a CuSbP<sub>2</sub>Se<sub>6</sub> monolayer isostructural with monolayer CuInP<sub>2</sub>S<sub>6</sub> (high-symmetry nonpolar form, relaxed lattice) was studied in DFT (PBEsol) (remark: not checked against measurements), where its energy measured from the polar state equals 41.12 meV per 10-atom cell.
a CuInP2S6-type monolayer of CuYP2S6 (in a form that is antipolar, with alternate rows of cells reversed, on the polar form's lattice) was studied in r2SCAN+rVV10 (remark: not checked against measurements), where its energy measured from the polar state equals -62.4 meV per 10-atom cell.
Within r2SCAN+rVV10, a CuBiP<sub>2</sub>Se<sub>6</sub> monolayer isostructural with monolayer CuInP<sub>2</sub>S<sub>6</sub> (in a form with the mobile ion in the middle plane, moved towards the phosphorus, on the polar form's lattice) (remark: not checked against measurements) is found to have an energy measured from the polar state of 93.13 meV per 10-atom cell.
Within DFT-LDA, an AgLaP2S6 monolayer isostructural with monolayer CuInP2S6 (undistorted form, cell fixed to the polar phase) (remark: not checked against measurements) is found to have an energy measured from the polar state of 249.04 meV per 10-atom cell.
a CuAlP<sub>2</sub>Se<sub>6</sub> monolayer isostructural with monolayer CuInP<sub>2</sub>S<sub>6</sub> (undistorted form, cell fixed to the polar phase) was studied in DFT-LDA (remark: not checked against measurements), where its energy measured from the polar state equals -21.69 meV per 10-atom cell.
Within r2SCAN meta-GGA, a CuLaP<sub>2</sub>Se<sub>6</sub> monolayer isostructural with monolayer CuInP<sub>2</sub>S<sub>6</sub> (high-symmetry nonpolar form, relaxed lattice) (remark: not checked against measurements) is found to have an energy measured from the polar state of 165.75 meV per 10-atom cell.
a CuInP<sub>2</sub>Se<sub>6</sub> monolayer isostructural with monolayer CuInP<sub>2</sub>S<sub>6</sub> (biaxial strain ε = +4%, zero polar displacement, lattice fixed to that of the polar phase) was studied in r2SCAN+rVV10 (remark: not checked against measurements), where its energy measured from the polar state equals 234.68 meV per 10-atom cell.
Within DFT (PBEsol), a CuLaP<sub>2</sub>S<sub>6</sub> monolayer isostructural with monolayer CuInP<sub>2</sub>S<sub>6</sub> (undistorted form, cell fixed to the polar phase) (remark: not checked against measurements) is found to have an energy measured from the polar state of 250.55 meV per 10-atom cell.